DFT results

Within hybrid DFT (HSE06), a Si dangling bond (backed by two O and one Si) near the interface of SiO2 on Si(110) (1.4 Å into the amorphous SiO2 from interface 1, total charge -1, reaction: Si-H → H in one of that atom's back bonds) (remark: one path at one site in one model; the bonds that change differ from those named; this method missed its lab check) is found to have an energy of the transition state relative to the neutral passivated site alone and an electron at the conduction edge of Si of 2.93 eV.